First-principles data

Calculations on IrZn13 (C2/m) with r²SCAN yield an electrons per atom (filled shells, Ir 5d) of 8.6, a band centre from the Fermi level (filled shells, Ir 5d) of -3.36 eV, an electrons per atom (filled shells, Zn 3d) of 10 and a band centre from the Fermi level (filled shells, Zn 3d) of -7.98 eV.